Simulation summary

ordered Cs₀.₅Li₀.₅O (Cmcm) | r²SCAN | density 3.34 g/cc | energy above the convex hull of competing phases 125 meV atom⁻¹ | crystal binding energy relative to isolated atoms 3.24 eV/atom
LiCa₂Ag₂ (Immm) | GGA-PBEsol | density 4.19 g/cc | total density of states (TDOS) at E_F 0.51 per eV per atom
Cs₂Ag₂Cd (R-3m) | r²SCAN | density 4.11 g/cc | crystal binding energy relative to isolated atoms 1.67 eV/atom | total density of states (TDOS) at E_F 0.51 per eV per atom
TlMgCl₃ (Pm-3m) | r²SCAN+rVV10 | density 4.61 g/cc | energy above the convex hull of competing phases 13 meV atom⁻¹ | crystal binding energy relative to isolated atoms 3.46 eV/atom
Pb3Bi2O3 (P21/m) | rev-vdW-DF2 | density 8.89 g/cc | energy above the convex hull of competing phases 75 meV atom⁻¹
wolframite-type MgWO₄ (P2/c) | r²SCAN | density 6.89 g/cc | energy above the convex hull of competing phases -99 meV atom⁻¹ | crystal binding energy relative to isolated atoms 6.16 eV/atom; vs measured: density = 6.8 g/cm³ (monoclinic)
TlGeCl₃ (R-3) | GGA-PBE | density 3.39 g/cc | energy above the convex hull of competing phases -39 meV atom⁻¹ | crystal binding energy relative to isolated atoms 2.96 eV/atom
Lu₂BiCl₂ (P-3m1) | r²SCAN+rVV10 | density 7.82 g/cc | energy above the convex hull of competing phases 183 meV atom⁻¹ | crystal binding energy relative to isolated atoms 4.46 eV/atom | total density of states (TDOS) at E_F 0.34 per eV per atom
Pt₂Si (Fm-3m) | r²SCAN | density 15.03 g/cc | energy above the convex hull of competing phases 14 meV atom⁻¹ | crystal binding energy relative to isolated atoms 6.10 eV/atom | total density of states (TDOS) at E_F 0.66 per eV per atom; vs measured: Pt2Si (α, ZrH2 type, I4/mmm): density = 15.196 g/cm³ (at 34 at.% Si, X-ray density)
Ca2Sb (I4/mmm) | r²SCAN+rVV10 | density 3.58 g/cc | energy above the convex hull of competing phases -3 meV atom⁻¹ | crystal binding energy relative to isolated atoms 3.47 eV/atom; vs measured: Ca2Sb (I4mm): density = 3.65 g/cm³ (single crystal)
ferroelectric NaNO₂ | r²SCAN | density 2.21 g/cc | energy above the convex hull of competing phases 29 meV atom⁻¹ | crystal binding energy relative to isolated atoms 3.82 eV/atom; vs measured: density = 2.17 g/cm³
NpB₂C (R-3m) | r²SCAN | density 9.88 g/cc | energy above the convex hull of competing phases -18 meV atom⁻¹ | crystal binding energy relative to isolated atoms 6.60 eV/atom | total density of states (TDOS) at E_F 0.33 per eV per atom